Calculated properties

[LDA on rescaled PBEsol geometries] hexagonal Co (P6_3/mmc), loosely packed step along the [1-100] direction on the (0001) facet, not reconstructed, height of one monolayer (remark: not checked against measurements; fitted to a few narrow terraces): step-step repulsion strength A (energy per length A/w² at step spacing w) = 68 meV Å